Computed values

Pb₂ZnSnS₄ in R-3m
functional: PET-OMAD-S (machine-learned potential)
remark: without LO-TO splitting
highest zone-center phonon frequency: 249 cm-1

Fe₆Ga₂Al in C2/m
functional: r2SCAN meta-GGA
lattice constant a: 4.495 Å
lattice constant b: 13.13 Å
lattice constant c: 4.319 Å
density: 7.383 g/cm³
mean distance to the nearest neighbour: 2.477 Å
β of the conventional cell: 117.7 °

Pd3Tl2SeS in R3m
functional: MACE-MPA-0 (machine-learned potential)
bulk modulus: 36 GPa

silver(I) cyanide (AgCN) in R3m, +1% biaxial strain in the (11-20) plane
functional: DFT-LDA
remark: doubtful: it relaxed to a cell whose proportions differ from the given one's by over 8%
volume: 16.0 Å³/atom

Sr₃Mg₂Cu₂As₄ in P-3m1
functional: BEEF-vdW
formation energy: -0.88 eV/atom

AsGaO₂S in P4mm
functional: MS1
hole mass (harmonic mean over directions): 0.586 m_e

Mg2MnIBr5 in Cm, spins alternating (010) planes
functional: PBEsol0
calculated band gap: 5.21 eV

CoCuAuNi₂ in P4mm, +1.6% biaxial strain in the (001) plane
functional: DFT (PBEsol)
net magnetic moment: 0.51 μB/atom

Mg₃CrN₄ in C2/m
functional: HSE06 hybrid DFT
density: 3.265 g/cm³
mean distance to the nearest neighbour: 1.850 Å
lattice constant a: 9.213 Å
lattice constant b: 6.960 Å
lattice constant c: 5.745 Å
β of the conventional cell: 92.02 °

Ag₃NbS₃Te in R3m
functional: PET-MAD-S 1.6 (machine-learned potential)
formation energy: -0.52 eV/atom

L12 Fe₃Pt in Pm-3m, +1% biaxial strain in the (111) plane
functional: DFT-LDA
net magnetic moment: 2.01 μB/atom
observed: unstrained Fe3Pt (Cu3Au (L1_2) type, ordered, Pm-3m): saturation moment per atom 2.2 μB (extrapolated to 0 K, magnetization)

Y2Pt2In in Immm
functional: DFT (PBEsol)
density of states within about 0.2 eV of the Fermi level: 0.582 states/eV per atom